DFT results

Pb11 Sn4 Te16 Zn1 in Cm was studied in HSEsol, where its energy of formation equals -0.38 eV per atom.
Ca1 Mg1 O8 Te2 in P2/c was studied in r2SCAN+rVV10, where its energy of formation equals -1.89 eV per atom.